Simulation summary

According to DFT (r2SCAN), Mg on Al's site next to interstitial H in wurtzite AlN [P63mc] (net spin 1 μB at charge +1 and 0 μB at charge 0) (remark: one charge would lose its carrier to a band; from an extrapolated curve; such barriers missed their lab check, and real ones can be far lower) has a Marcus barrier for hole capture in charge state 0 of 0.21 eV. According to HISS, Os substituting for Ti (Os(Ti)) in antiferrodistortive SrTiO3 (net spin 3 μB at charge +1 and 2 μB at charge 0) (remark: depends on the cell's size; may include a distortion of the host itself; such barriers missed their lab check, and real ones can be far lower) has a Marcus activation energy for electron capture by the defect in charge state +1 of 0.00 eV, a ΔEb for hole capture, q = 0 (classical, from potential energy curves along the configuration coordinate) of 1.19 eV and a Marcus barrier for hole capture in charge state 0 of 1.10 eV. According to hybrid DFT (HSE06), interstitial O in HfZrO4 [Pc] (net spin 0 μB at charge 0 and 1 μB at charge -1) (remark: a lower electronic state was found; one charge is never the lowest (negative U); the host also self-traps holes; from an extrapolated curve; such barriers missed their lab check, and real ones can be far lower) has a Marcus barrier for hole capture in charge state -1 of 0.02 eV. At the DD-r2SCAN level, Te substituting for O (Te(O)) in bixbyite In2O3 [Ia-3] (net spin 1 μB at charge +3 and 0 μB at charge +2, in a metastable form at charge +2) (remark: it has rearranged away from the named sites; one charge is never the lowest (negative U); the host also self-traps holes; such barriers missed their lab check, and real ones can be far lower) shows a Marcus barrier for hole capture in charge state +2 of 0.24 eV.